Calculated properties

r2SCAN gives CrAu₁₄Sn (space group Amm2) a net spin moment of 0.0 Bohr magnetons per atom.

r2SCAN gives Fe₃B₂ (space group P4/mbm) a saturation magnetization of 1.90 T and a spin polarization of the density of states at the Fermi level of -32 %.

r2SCAN+U gives RbBiCu₂F₈ (space group I422) a nearest-neighbour Cu–F distance of 1.89 Å, a nearest-neighbour Bi–F distance of 2.36 Å and a nearest-neighbour Rb–F distance of 2.76 Å.

r2SCAN gives TaCo₂B₂ (space group P2₁/m) a L* of 79, a CIELAB a* of 1, a CIELAB b* (+ yellow, − blue) of 4 and a CIELAB chroma of 4.

r2SCAN gives LaNi₃GaB (space group P6/mmm) a nearest-neighbour Ni–B distance of 2.04 Å, a nearest-neighbour Ni–Ga distance of 2.50 Å, a nearest-neighbour La–Ni distance of 2.99 Å and a nearest-neighbour La–Ga distance of 3.09 Å.

r2SCAN predicts that MgAu3 (space group P63/mmc) has a (ρλ)_max (worst transport axis) of 12.0 ×10⁻¹⁶ Ω m².

HSE06 gives HfTiSi₂ (space group Pmc2₁) a calculated electronic band gap Eg with SOC included of 0.00 eV.

r2SCAN+rVV10 gives C7H6ClNO2 (space group P-1) a mean net atomic charge of C from Bader analysis of 0.48 e, a mean net atomic charge of H from Bader analysis of 0.10 e, a mean net atomic charge of O from Bader analysis of -1.19 e, a mean net atomic charge of N from Bader analysis of -1.29 e and a mean net atomic charge of Cl from Bader analysis of -0.23 e.

r2SCAN predicts that SrPt2Sn4 (space group Pnma) has a Sr-4d N(EF) per eV per Sr atom of 0.24, a Pt-5d N(EF) per eV per Pt atom of 0.34, a Sn-5s N(EF) per eV per Sn atom of 0.17 and a Sn-5p N(EF) per eV per Sn atom of 0.34.

r2SCAN gives BaCa₂MgIn₄ (space group R3̄m) a formation enthalpy of -0.4 eV atom⁻¹.

r2SCAN+rVV10 gives Ga₂Se₅ (space group C2/m) a C44 of 25.4 GPa, a C55 of 11.8 GPa, a C66 of 9.4 GPa, a C15 of 1.2 GPa, a C25 of -3.2 GPa and a C35 of 5.2 GPa.

r2SCAN+rVV10 gives AcHI (space group R3̄m) a reflectance (λ = 450 nm) of 10 %, a reflectance (λ = 550 nm) of 40 %, a reflectance (λ = 633 nm) of 40 % and a reflectance (λ = 650 nm) of 37 %.